Calculated properties

RhBi$_2$ (P2$_1$/c), positive charge carriers (holes) by r²SCAN+SOC (remark: The undoped crystal's own electrons and holes change the coefficient by 10 μV/K or more up to 10²⁰ per cm³ at 300 K, up to 10²¹ at 600 K and up to 10²¹ at 900 K, and the second set's often at heavier doping and lower temperature too. Those values, of which some even have their sign reversed, hang on the overlap, and on giving electrons and holes the same relaxation time. HSE06 gives these bands no gap) -> highest power factor normalised by the relaxation time at 300 K 17 ×10¹⁰ W/(m K² s), highest power factor normalised by the relaxation time at 600 K 32 ×10¹⁰ W/(m K² s), highest power factor normalised by the relaxation time at 900 K 23 ×10¹⁰ W/(m K² s)
BiPdSbO6 (P312) by r²SCAN (remark: signs depend on the cell's orientation) -> linear electro-optic coefficient r$_{22}$ -3.18 pm/V, linear electro-optic coefficient r$_{41}$ 2.97 pm/V
K2NiAs2 (Cmcm) by r²SCAN and r²SCAN+rVV10 -> largest ω$_{LO}$ among the polar modes 337 1/cm
Y$_2$SeS$_2$ (Immm), at a temperature of 300 K by r²SCAN+rVV10 -> ω at 50% κ$_{ph}$ accumulation 62 1/cm, ω at 90% κ$_{ph}$ accumulation 154 1/cm
CuAsSe (Pbcn) by r²SCAN (remark: without LO-TO splitting) -> highest-frequency Γ mode without LO–TO splitting 275 1/cm
Nb$_2$Se (C2/m) by r²SCAN -> Δa/a$_0$ in percent at a ΔV/V$_0$ of 1% 0.38, Δb/b (%) per 1% ΔV/V 0.30, percent change in lattice parameter c per 1% change in volume 0.32
Ca$_3$LaP$_2$N (Immm) by r²SCAN+SOC (remark: The undoped crystal's own electrons and holes change the coefficient by 10 μV/K or more up to 10¹⁸ per cm³ at 900 K, and the second set's often at heavier doping and lower temperature too. Those values hang on the gap, and on giving electrons and holes the same relaxation time. r2SCAN usually makes a gap too narrow. HSE06 gives these bands a gap of 1.41 eV) -> intrinsic carrier conc. (T = 600 K) 1e+16 cm⁻³, intrinsic carrier conc. (T = 900 K) 3.6e+17 cm⁻³
Li$_2$MnSiO$_4$ (Pmn2$_1$), at a temperature of 300 K by r²SCAN+U -> lattice thermal conductivity along the a axis 14 W/mK, lattice contribution to the b-axis thermal conductivity 6.8 W/mK, lattice thermal conductivity along the c axis 11 W/mK